Computed values

compound & space group & system & functional & calculated smallest direct gap [eV] \\
\hline
Zn5MgSe6 & P3m1 & under biaxial strain of +0.8% in the (10-10) plane & DFT-PBE & 1.751 \\